Computed values

hybrid DFT (HSE06) gives GaIn3ScN5 (R3m, no. 160) (remark: without LO-TO splitting) an ω_max(Γ) of 701 cm⁻¹.
DFT (r2SCAN) predicts that FeSnSi (I4/mmm) has an electronic density of states near the Fermi level (within about 0.4 eV) of 0.431 states/eV per atom, a spin polarization near the Fermi level of -16.40 %, a frequency of the highest optical mode at Γ in the computed cell of 419.7 cm⁻¹, a largest single-site spin moment (m_max) of 1.377 Bohr magnetons and an energy relative to the composition-weighted average of FeSi2 and FeSn2 in their P4/mmm forms of 106.2 meV per atom.